Calculated properties

Cu2HgGeSe2S2 [C2] was studied in r²SCAN, where its bulk modulus B_0 equals 69 GPa. Within r²SCAN, NdCr4Al8 [I4/mmm] is found to have a bulk modulus B_0 of 96 GPa. Within r²SCAN, La2Rh3AlSi4 [P-4m2] is found to have an Al 3p PDOS per atom integrated over occupied states of 2.1, an E_F-referenced center of mass of the occupied Al 3p partial DOS of -4.20 eV, a Si 3p PDOS per atom integrated over occupied states of 2.8 and an E_F-referenced center of mass of the occupied Si 3p partial DOS of -3.34 eV. Within r²SCAN, Ba2GdTaO6 [Fm-3m] is found to have a Ba 5p PDOS per atom integrated over occupied states of 5.9, a barium 5p band centre (filled states only, valence band top at zero) of -11.06 eV, a Gd 5d PDOS per atom integrated over occupied states of 1.4, a gadolinium 5d band centre (filled states only, valence band top at zero) of -2.53 eV, a Gd 4f PDOS per atom integrated over occupied states of 7.1 and a gadolinium 4f band centre (filled states only, valence band top at zero) of -1.70 eV. Within r2SCAN+rVV10, LiTlMgBr4 [P2_1/m] is found to have a principal component of the electric field gradient at the lithium site of -0.054 ×10²¹ V/m², a (V_xx − V_yy)/V_zz at the Li site of 0.22, an absolute value of eQV_zz/h at the lithium nucleus of 0.053 MHz, a position of the highest-frequency peak in the lithium NQR spectrum of 0.026 MHz, a principal component of the electric field gradient at the thallium site of -6.48 ×10²¹ V/m² and a (V_xx − V_yy)/V_zz at the Tl site of 0.02. PdInGa3 [P21/m] was studied in r²SCAN, where its imaginary part of the interband dielectric function at 0.5 eV equals 99, its imaginary part of the interband dielectric function at 0.75 eV equals 73, its imaginary part of the interband dielectric function at 1 eV equals 69, its imaginary part of the interband dielectric function at 1.25 eV equals 65, its imaginary part of the interband dielectric function at 1.5 eV equals 50 and its imaginary part of the interband dielectric function at 2 eV equals 32. Ca2MnNpO6 [R-3] was studied in HSE, where its calculated minimum direct energy gap equals 2.20 eV. La3Ni2Si2 [Immm] was studied in r²SCAN, where its lightness (L*) equals 76, its a* value equals 1, its yellowness (b*) equals 1 and its metric chroma C*_ab equals 2. W2O3(PO4)2 [P2_1/m] was studied in r²SCAN, where its stiffness coefficient c46 equals 6.3 GPa. La2Pt8Si [Amm2] was studied in r²SCAN, where its La 5d PDOS per atom integrated over occupied states equals 2.0, its E_F-referenced center of mass of the occupied La 5d partial DOS equals -3.38 eV, its La 4f PDOS per atom integrated over occupied states equals 0.2, its E_F-referenced center of mass of the occupied La 4f partial DOS equals -2.34 eV, its Pt 5d PDOS per atom integrated over occupied states equals 9.0 and its E_F-referenced center of mass of the occupied Pt 5d partial DOS equals -3.42 eV. L12-ordered CoPt3 was studied in r²SCAN, where its bulk modulus B_0 equals 244 GPa. AgAu5Zn4 [P4/mmm] was studied in r²SCAN, where its λ at the reflectance dip equals 470 nm and its minimum reflectance of the dip equals 63 %.